{"formula": "Ho-doped m-ZrO₂ (P21/c), 12.5 cat% Ho, with 3.12% compensating O vacancies", "case": "zero stress, one Zr₂₈Ho₄O₆₂ special quasirandom structure (SQS)", "xc": "r2SCAN+rVV10", "ECN(Ho)": 6.6, "mean interatomic distance from Ho to its bonded neighbors [Å]": 2.280, "ECN(Zr)": 6.5, "mean interatomic distance from Zr to its bonded neighbors [Å]": 2.136, "ECN(O)": 3.4, "mean interatomic distance from O to its bonded neighbors [Å]": 2.148}